{"compound": "bilayer TaNi2S3", "method": "r2SCAN+rVV10", "normal stiffness [GPa/nm]": 69.1, "interfacial shear stiffness [GPa/nm]": 16.8, "interlayer gap between outermost atomic planes [Å]": 2.694}
{"compound": "two-layer SbPO4", "method": "r2SCAN+rVV10", "remark": "this method failed a lab check: normal stiffness", "normal stiffness [GPa/nm]": 115.5}
{"compound": "two-layer Ti2PTe2", "method": "r2SCAN+rVV10", "normal stiffness [GPa/nm]": 47.8, "interfacial shear stiffness [GPa/nm]": 15.6, "interlayer gap between outermost atomic planes [Å]": 3.430}
{"compound": "two-layer NaNbCl6", "method": "r2SCAN+rVV10", "remark": "this method failed a lab check: normal stiffness", "normal stiffness [GPa/nm]": 32.0}
{"compound": "bilayer As2Te2Se", "method": "r2SCAN+rVV10", "normal stiffness [GPa/nm]": 39.3, "interfacial shear stiffness [GPa/nm]": 12.9, "interlayer gap between outermost atomic planes [Å]": 3.291}
{"compound": "two-layer TaOsTe4", "method": "r2SCAN+rVV10", "normal stiffness [GPa/nm]": 43.4, "interfacial shear stiffness [GPa/nm]": 22.2, "interlayer gap between outermost atomic planes [Å]": 2.673}
{"compound": "two-layer AgC2S2O6F6", "method": "r2SCAN+rVV10", "remark": "this method failed a lab check: normal stiffness", "normal stiffness [GPa/nm]": 49.3}
{"compound": "two-layer VI2", "method": "r2SCAN+rVV10", "remark": "this method failed a lab check: normal stiffness", "normal stiffness [GPa/nm]": 35.6}